Crystal  Space group  System  Theory  E_strained − E_unstrained [meV atom⁻¹]  Uniaxial tensile stress (negative in compression) [GPa]
NiAs-type MoN  P63/mmc  +2% uniaxial strain along [1-100], other dimensions held  PET-OMAD-S (machine-learned potential)  5.953  9.625